We ran LAK + Boltzmann transport with a constant mean free path on intermetallic MoPt2 (space group Immm, no. 71) (r2SCAN structure, axes a < b < c) (remark: the same calculation in r2SCAN missed its lab check; the lattice has imaginary phonons at 295 K in one or more functionals; so anisotropic that a polycrystal's value can lie far from the mean) and found that its apparent carrier concentration from the magnitude of the mean Hall coefficient at 295 K is 6.50 ×10²² cm⁻³ and its Hall-effect mobility at 295 K per nm of carrier mean free path is 1.14 cm² V⁻¹ s⁻¹.
When intermetallic ScCu4Sn (space group F-43m, no. 216) (r2SCAN structure) is calculated with r²SCAN + Boltzmann transport with a constant mean free path (remark: this method missed its lab check; the lattice has imaginary phonons at 295 K in one or more functionals), the apparent carrier concentration from the magnitude of the mean Hall coefficient at 295 K is 2.71 ×10²² cm⁻³ and the Hall-effect mobility at 295 K per nm of carrier mean free path is 1.85 cm² V⁻¹ s⁻¹.
When 1T'-molybdenum ditelluride (r2SCAN structure, axes b < a < c) is calculated with PBEsol + Boltzmann transport with a constant mean free path (remark: the same calculation in r2SCAN missed its lab check; without dispersion, so weakly bound layers or chains may lie too far apart; so anisotropic that a polycrystal's value can lie far from the mean), the apparent carrier concentration from the magnitude of the mean Hall coefficient at 295 K is 0.183 ×10²² cm⁻³ and the Hall-effect mobility at 295 K per nm of carrier mean free path is 3.14 cm² V⁻¹ s⁻¹.
We ran PBEsol + Boltzmann transport with a constant mean free path on molybdenum diarsenide (MoAs2) (space group C2/m, no. 12) (r2SCAN structure, axes b < c < a) (remark: the same calculation in r2SCAN missed its lab check; so anisotropic that a polycrystal's value can lie far from the mean) and found that its apparent carrier concentration from the magnitude of the mean Hall coefficient at 295 K is 1.86 ×10²² cm⁻³ and its Hall-effect mobility at 295 K per nm of carrier mean free path is 1.36 cm² V⁻¹ s⁻¹.
When tetragonal YC2 (space group I4/mmm) (r2SCAN structure) is calculated with PBEsol + Boltzmann transport with a constant mean free path (remark: the same calculation in r2SCAN missed its lab check), the apparent carrier concentration from the magnitude of the mean Hall coefficient at 295 K is 1.97 ×10²² cm⁻³ and the Hall-effect mobility at 295 K per nm of carrier mean free path is 3.04 cm² V⁻¹ s⁻¹.
We ran r²SCAN + Boltzmann transport with a constant mean free path on rutile niobium dioxide (r2SCAN structure) (remark: this method missed its lab check; the lattice has imaginary phonons at 295 K in one or more functionals; so anisotropic that a polycrystal's value can lie far from the mean) and found that its apparent carrier concentration from the magnitude of the mean Hall coefficient at 295 K is 4.02 ×10²² cm⁻³ and its Hall-effect mobility at 295 K per nm of carrier mean free path is 1.36 cm² V⁻¹ s⁻¹.
When TiRhSi (space group Pnma) (r2SCAN structure, axes b < a < c) is calculated with PBEsol + Boltzmann transport with a constant mean free path (remark: the same calculation in r2SCAN missed its lab check), the apparent carrier concentration from the magnitude of the mean Hall coefficient at 295 K is 7.62 ×10²² cm⁻³ and the Hall-effect mobility at 295 K per nm of carrier mean free path is 0.537 cm² V⁻¹ s⁻¹.
We ran LAK + Boltzmann transport with a constant mean free path on the barium rhodium phosphide BaRh2P2 (space group I4/mmm, no. 139) (r2SCAN structure) (remark: the same calculation in r2SCAN missed its lab check) and found that its apparent carrier concentration from the magnitude of the mean Hall coefficient at 295 K is 4.24 ×10²² cm⁻³ and its Hall-effect mobility at 295 K per nm of carrier mean free path is 1.08 cm² V⁻¹ s⁻¹.